First-principles data

Si₂CN₄ (space group Aea2, #41), Ti substitutional on C (Ti_C); DD-RSH-CAM; shortest Ti–N bond length, q = +2 1.71 Å; Ti off-site displacement, q = +2 1.89 Å; shortest Ti–N bond length, q = +1 1.66 Å; Ti off-site displacement, q = +1 1.72 Å; shortest Ti–N bond length, q = 0 1.70 Å; Ti off-site displacement, q = 0 1.10 Å